Simulation summary

When CrIrNi2 in No. 119 is calculated with r2SCAN meta-GGA, the L* value is 84, the a* (CIELAB colour) is 0.00, the CIELAB b* (+ yellow, − blue) is 3 and the colour coordinate C* (CIELAB) is 3.

We ran r2SCAN meta-GGA on Ti3IrO in Cmcm and found that its L* value is 77, its a* (CIELAB colour) is 0.00, its CIELAB b* (+ yellow, − blue) is 3 and its colour coordinate C* (CIELAB) is 3.

When CF2La6N3 in No. 12 is calculated with r2SCAN meta-GGA, the L* value is 49, the a* (CIELAB colour) is 8, the CIELAB b* (+ yellow, − blue) is 10 and the colour coordinate C* (CIELAB) is 13.

We ran r2SCAN meta-GGA on Ag4SeTe in No. 15 and found that its L* value is 68, its a* (CIELAB colour) is 0.00, its CIELAB b* (+ yellow, − blue) is -2 and its colour coordinate C* (CIELAB) is 2.

We ran r2SCAN meta-GGA on AlGaGeMg in No. 6 and found that its L* value is 90, its a* (CIELAB colour) is -1, its CIELAB b* (+ yellow, − blue) is -1 and its colour coordinate C* (CIELAB) is 1.

When AlSiW2 in No. 99 is calculated with r2SCAN meta-GGA, the L* value is 76, the a* (CIELAB colour) is 1, the CIELAB b* (+ yellow, − blue) is -1 and the colour coordinate C* (CIELAB) is 2.

When CuGe2Mg2 in No. 12 is calculated with r2SCAN meta-GGA, the L* value is 78, the a* (CIELAB colour) is 0.00, the CIELAB b* (+ yellow, − blue) is -7 and the colour coordinate C* (CIELAB) is 7.

We ran r2SCAN meta-GGA on NbNi15Sn4 in No. 123 and found that its L* value is 82, its a* (CIELAB colour) is 2, its CIELAB b* (+ yellow, − blue) is 7 and its colour coordinate C* (CIELAB) is 7.

We ran r2SCAN meta-GGA on NbRu3Ta2 in No. 51 and found that its L* value is 80, its a* (CIELAB colour) is 0.00, its CIELAB b* (+ yellow, − blue) is -1 and its colour coordinate C* (CIELAB) is 1.

When Fe2NiAl in F-43m is calculated with r2SCAN meta-GGA, the L* value is 77, the a* (CIELAB colour) is 6, the CIELAB b* (+ yellow, − blue) is -6 and the colour coordinate C* (CIELAB) is 8.

We ran r2SCAN meta-GGA on Hf4SiC2Sb in P-6m2 and found that its L* value is 76, its a* (CIELAB colour) is 2, its CIELAB b* (+ yellow, − blue) is 0.00 and its colour coordinate C* (CIELAB) is 2.

When VW2Mo in Immm is calculated with r2SCAN meta-GGA, the L* value is 80, the a* (CIELAB colour) is 1, the CIELAB b* (+ yellow, − blue) is 0.00 and the colour coordinate C* (CIELAB) is 1.

When HfZr5In2 in Pbam is calculated with r2SCAN meta-GGA, the L* value is 80, the a* (CIELAB colour) is 0.00, the CIELAB b* (+ yellow, − blue) is 2 and the colour coordinate C* (CIELAB) is 2.

We ran r2SCAN meta-GGA on FeZn7 in No. 225 and found that its L* value is 82, its a* (CIELAB colour) is 4, its CIELAB b* (+ yellow, − blue) is -4 and its colour coordinate C* (CIELAB) is 6.

We ran r2SCAN meta-GGA on Mo5Ti4 in No. 12 and found that its L* value is 81, its a* (CIELAB colour) is 1, its CIELAB b* (+ yellow, − blue) is 1 and its colour coordinate C* (CIELAB) is 2.

When CHfZr in No. 12 is calculated with r2SCAN meta-GGA, the L* value is 67, the a* (CIELAB colour) is 10, the CIELAB b* (+ yellow, − blue) is 2 and the colour coordinate C* (CIELAB) is 10.